HSE06 on r²SCAN geometries predicts that Y-doped cubic SrTiO₃ (Pm-3m) with 6.25% of the Sr sites substituted (1.0×10²¹ cm⁻³) (periodic array of neutral dopants, at the undoped r2SCAN lattice, no spin-orbit coupling) (remark: not checked against measurements; forms that distort the whole host were lower) has a shift of the valence band edge on doping (aligned at the host's cores) of -0.045 eV, a spectral weight kept by the valence band edge of 99 %, a share of the valence band edge on Y of 0.1 %, a shift of the conduction band edge on doping (aligned at the host's cores) of 0.025 eV, a spectral weight kept by the conduction band edge of 100 % and a share of the conduction band edge on Y of 0.5 %.

DFT (r2SCAN) predicts that anatase TiO₂ (I41/amd) containing 9.1×10²⁰ cm⁻³ substitutional F on O sites (1.56% site fraction) (periodic array of neutral dopants, at the undoped r2SCAN lattice, no spin-orbit coupling) (remark: not checked against measurements) has a shift of the valence band edge on doping (aligned at the host's cores) of -0.046 eV, a spectral weight kept by the valence band edge of 97 %, a share of the valence band edge on F of 0.1 %, a shift of the conduction band edge on doping (aligned at the host's cores) of 0.029 eV, a spectral weight kept by the conduction band edge of 99 % and a share of the conduction band edge on F of 0.0 %.

LAK on r²SCAN geometries predicts that rhombohedral (R3m) InGaZnO₄ in which 4% of the Zn is replaced by Sn ([Sn] = 4.9×10²⁰ cm⁻³) (crystal with Ga and Zn in separate layers, periodic array of neutral dopants, at the undoped r2SCAN lattice, no spin-orbit coupling) (remark: not checked against measurements) has a shift of the valence band edge on doping (aligned at the host's cores) of -0.029 eV, a spectral weight kept by the valence band edge of 89 %, a share of the valence band edge on Sn of 0.0 %, a shift of the conduction band edge on doping (aligned at the host's cores) of -0.108 eV, a spectral weight kept by the conduction band edge of 96 % and a share of the conduction band edge on Sn of 2.6 %.

HSE06 on r²SCAN geometries gives Fd-3m Ge_(1−x)S_x with x = 0.781% (3.4×10²⁰ substitutional S atoms per cm³) (periodic array of neutral dopants, at the undoped r2SCAN lattice, no spin-orbit coupling, conduction band edge taken at L) (remark: not checked against measurements; its carriers are neither clearly free nor bound) a shift of the valence band edge on doping (aligned at the host's cores) of -0.059 eV, a spectral weight kept by the valence band edge of 96 %, a share of the valence band edge on S of 0.7 %, a shift of the conduction band edge on doping (aligned at the host's cores) of -0.019 eV, a spectral weight kept by the conduction band edge of 89 % and a share of the conduction band edge on S of 0.7 %.

TASK on r²SCAN geometries predicts that rutile GeO₂ (P42/mnm) with Nb at 6.25% of the Ge positions and a dopant density of 2.2 × 10²¹ /cm³ (periodic array of neutral dopants, at the undoped r2SCAN lattice, no spin-orbit coupling) (remark: not checked against measurements) has a shift of the valence band edge on doping (aligned at the host's cores) of -0.041 eV, a spectral weight kept by the valence band edge of 99 %, a share of the valence band edge on Nb of 0.1 %, a spin splitting of the valence band edge (minority minus majority) of -0.008 eV, a shift of the conduction band edge on doping (aligned at the host's cores) of 0.292 eV and a spectral weight kept by the conduction band edge of 90 %.

TASK on r²SCAN+rVV10 geometries gives 2H-MoSe2 (P63/mmc) with Te on 2.08% of the Se sites (6.7×10²⁰ cm⁻³) (bulk layered crystal, periodic array of neutral dopants, at the undoped r2SCAN+rVV10 lattice, no spin-orbit coupling) (remark: not checked against measurements) a shift of the valence band edge on doping (aligned at the host's cores) of 0.003 eV, a spectral weight kept by the valence band edge of 100 %, a share of the valence band edge on Te of 0.6 %, a shift of the conduction band edge on doping (aligned at the host's cores) of -0.017 eV, a spectral weight kept by the conduction band edge of 96 % and a share of the conduction band edge on Te of 1.1 %.

LAK on r²SCAN geometries gives GaSb (F-43m) with Ge replacing 3.12% of the Sb atoms (5.5×10²⁰ cm⁻³) (periodic array of neutral dopants, at the undoped r2SCAN+rVV10 lattice, no spin-orbit coupling) (remark: not checked against measurements) a shift of the valence band edge on doping (aligned at the host's cores) of 0.060 eV, a spectral weight kept by the valence band edge of 99 %, a share of the valence band edge on Ge of 2.2 %, a shift of the conduction band edge on doping (aligned at the host's cores) of 0.020 eV, a spectral weight kept by the conduction band edge of 100 % and a share of the conduction band edge on Ge of 1.8 %.

LAK on r²SCAN geometries predicts that Si3Ge (P-4m2) with Be on 2.08% of the Si sites (7.5×10²⁰ cm⁻³) (ordered alloy, periodic array of neutral dopants, site beside 2 Si and 2 Ge, at the undoped r2SCAN lattice, site symmetry mm2, no spin-orbit coupling) (remark: not checked against measurements; another form is close in energy, and other methods may prefer it) has a shift of the valence band edge on doping (aligned at the host's cores) of 0.198 eV, a spectral weight kept by the valence band edge of 94 %, a share of the valence band edge on Be of 3.6 %, a shift of the conduction band edge on doping (aligned at the host's cores) of 0.099 eV, a spectral weight kept by the conduction band edge of 98 % and a share of the conduction band edge on Be of 0.6 %.

LAK on r²SCAN geometries gives β-Ga2O3 (C2/m) with Se on 4.17% of the Ga sites (1.6×10²¹ cm⁻³) (periodic array of neutral dopants, site beside 4 O, at the undoped r2SCAN lattice, site symmetry m, no spin-orbit coupling) (remark: not checked against measurements; another form is close in energy, and other methods may prefer it) a shift of the valence band edge on doping (aligned at the host's cores) of 0.007 eV, a spectral weight kept by the valence band edge of 90 %, a share of the valence band edge on Se of 0.2 %, a spin splitting of the valence band edge (minority minus majority) of 0.017 eV, a shift of the conduction band edge on doping (aligned at the host's cores) of 0.283 eV and a spectral weight kept by the conduction band edge of 81 %.

DFT (r2SCAN) predicts that AlAs (F-43m) with Si replacing 3.12% of the As atoms (6.8×10²⁰ cm⁻³) (periodic array of neutral dopants, at the undoped r2SCAN lattice, no spin-orbit coupling) (remark: not checked against measurements) has a shift of the valence band edge on doping (aligned at the host's cores) of 0.160 eV, a spectral weight kept by the valence band edge of 85 %, a share of the valence band edge on Si of 9.6 %, a shift of the conduction band edge on doping (aligned at the host's cores) of 0.037 eV, a spectral weight kept by the conduction band edge of 99 % and a share of the conduction band edge on Si of 0.9 %.

LAK on r²SCAN geometries predicts that rutile GeO₂ (P42/mnm) with Si at 6.25% of the Ge positions and a dopant density of 2.2 × 10²¹ /cm³ (periodic array of neutral dopants, at the undoped r2SCAN lattice, no spin-orbit coupling) (remark: not checked against measurements) has a shift of the valence band edge on doping (aligned at the host's cores) of 0.044 eV, a spectral weight kept by the valence band edge of 99 %, a share of the valence band edge on Si of 0.0 %, a shift of the conduction band edge on doping (aligned at the host's cores) of 0.038 eV, a spectral weight kept by the conduction band edge of 99 % and a share of the conduction band edge on Si of 1.8 %.

LAK on r²SCAN geometries gives cubic BN (F-43m) with S on 3.12% of the N sites (2.7×10²¹ cm⁻³) (periodic array of neutral dopants, at the undoped r2SCAN lattice, no spin-orbit coupling) (remark: not checked against measurements) a shift of the valence band edge on doping (aligned at the host's cores) of 0.017 eV, a spectral weight kept by the valence band edge of 98 %, a share of the valence band edge on S of 4.0 %, a shift of the conduction band edge on doping (aligned at the host's cores) of -0.286 eV, a spectral weight kept by the conduction band edge of 98 % and a share of the conduction band edge on S of 8.1 %.

LAK on r²SCAN geometries gives ZnSe (F-43m) with Br on 1.56% of the Se sites (3.4×10²⁰ cm⁻³) (periodic array of neutral dopants, at the undoped r2SCAN lattice, no spin-orbit coupling) (remark: not checked against measurements) a shift of the valence band edge on doping (aligned at the host's cores) of -0.025 eV, a spectral weight kept by the valence band edge of 97 %, a share of the valence band edge on Br of 0.2 %, a shift of the conduction band edge on doping (aligned at the host's cores) of -0.042 eV, a spectral weight kept by the conduction band edge of 99 % and a share of the conduction band edge on Br of 0.7 %.

LAK on r²SCAN+rVV10 geometries gives 2H-MoSe₂ (P63/mmc) substitutionally doped with bromine to 3.2×10²⁰ cm⁻³ (1% of the selenium sites) (bulk layered crystal, periodic array of neutral dopants, at the undoped r2SCAN+rVV10 lattice, no spin-orbit coupling) (remark: not checked against measurements; its carriers are neither clearly free nor bound) a shift of the valence band edge on doping (aligned at the host's cores) of -0.013 eV, a spectral weight kept by the valence band edge of 99 %, a share of the valence band edge on Br of 0.1 % and a spin splitting of the valence band edge (minority minus majority) of 0.017 eV.

HSE06 on r²SCAN geometries predicts that heavily doped InGaZnO₄ (R3m) in which 1.4×10²¹ tellurium atoms per cm³ replace 11.1% of the gallium atoms (crystal with Ga and Zn in separate layers, periodic array of neutral dopants, at the undoped r2SCAN lattice, site symmetry m, no spin-orbit coupling) (remark: not checked against measurements; another form is close in energy, and other methods may prefer it) has a shift of the valence band edge on doping (aligned at the host's cores) of 0.007 eV, a spectral weight kept by the valence band edge of 90 %, a share of the valence band edge on Te of 0.2 % and a spin splitting of the valence band edge (minority minus majority) of 0.011 eV.

TASK on r²SCAN geometries gives SiGe (F-43m) with V on 1.56% of the Ge sites (3.7×10²⁰ cm⁻³) (ordered alloy, periodic array of neutral dopants, at the undoped r2SCAN lattice, no spin-orbit coupling) (remark: not checked against measurements) a shift of the valence band edge on doping (aligned at the host's cores) of -0.019 eV, a spectral weight kept by the valence band edge of 91 %, a share of the valence band edge on V of 6.3 %, a spin splitting of the valence band edge (minority minus majority) of 0.114 eV, a shift of the conduction band edge on doping (aligned at the host's cores) of 0.037 eV and a spectral weight kept by the conduction band edge of 91 %.

LAK on r²SCAN geometries predicts that GaAlAs₂ (P-4m2) doped with silicon to 3.4×10²⁰ cm⁻³ (1.56% of the arsenic sites) (ordered alloy, periodic array of neutral dopants, at the undoped r2SCAN lattice, no spin-orbit coupling) (remark: not checked against measurements) has a shift of the valence band edge on doping (aligned at the host's cores) of 0.089 eV, a spectral weight kept by the valence band edge of 89 %, a share of the valence band edge on Si of 5.0 %, a shift of the conduction band edge on doping (aligned at the host's cores) of 0.028 eV, a spectral weight kept by the conduction band edge of 99 % and a share of the conduction band edge on Si of 0.2 %.

DFT (r2SCAN) predicts that heavily Se-doped 4H-SiC (P6_3mc) with 2.78% substitution on the C sublattice (1.3×10²¹ cm⁻³) (periodic array of neutral dopants, site beside 4 Si (hexagonal), at the undoped r2SCAN lattice, site symmetry m, no spin-orbit coupling) (remark: not checked against measurements; another form is close in energy, and other methods may prefer it) has a shift of the valence band edge on doping (aligned at the host's cores) of 0.002 eV, a spectral weight kept by the valence band edge of 91 % and a share of the valence band edge on Se of 7.1 %.

HSE06 on r²SCAN geometries gives BP (F-43m) with Sn on 3.12% of the B sites (1.3×10²¹ cm⁻³) (periodic array of neutral dopants, at the undoped r2SCAN lattice, no spin-orbit coupling) (remark: not checked against measurements) a shift of the valence band edge on doping (aligned at the host's cores) of 0.036 eV, a spectral weight kept by the valence band edge of 94 %, a share of the valence band edge on Sn of 3.6 %, a shift of the conduction band edge on doping (aligned at the host's cores) of -0.145 eV, a spectral weight kept by the conduction band edge of 95 % and a share of the conduction band edge on Sn of 5.2 %.